monoclinic Cr2LiNa3O6 (C2/m) / PBE+U / average volume per atom 10 Å^3/atom
tetragonal TiZrPbSrO6 (I-4) / MACE-MPA-0 (machine-learned potential) / average volume per atom 13 Å^3/atom
trigonal Ga6NP2As3 (P3m1) / MACE-MPA-0 (machine-learned potential) / average volume per atom 21 Å^3/atom
rhombohedral GaInSe3 (R32) / MACE-MPA-0 (machine-learned potential) / average volume per atom 24 Å^3/atom
orthorhombic Si4CGe3 (Amm2), +1.5% strain applied along the [100] axis / DFT (PBEsol) / average volume per atom 18 Å^3/atom
orthorhombic TiZrSi2 (Pmn2_1), -0.8% biaxial strain parallel to (010) / PET-OMat-S (machine-learned potential) / average volume per atom 16 Å^3/atom
CoNiSi2 (P4mm) / PET-OMat-S (machine-learned potential) / average volume per atom 11 Å^3/atom
Co3InPbS2 (R-3m), -1.5% biaxial strain in the (0001) plane / PET-OMat-S (machine-learned potential) / average volume per atom 16 Å^3/atom
trigonal Bi3TeSe2 (P-3m1), +3% biaxial strain parallel to (0001) / PET-OMat-S+D3(BJ) (machine-learned potential) / average volume per atom 31 Å^3/atom
trigonal zirconium disulfide (ZrS2) (P-3m1) / PBE+D3(BJ) / average volume per atom 22 Å^3/atom
tetragonal FeRb4SbCl12 (P4/mmm), -3% biaxial strain parallel to (001) / DFT (PBE) / average volume per atom 30 Å^3/atom
hexagonal AlInN2 (P-6m2) / DFT (PBE) / average volume per atom 13 Å^3/atom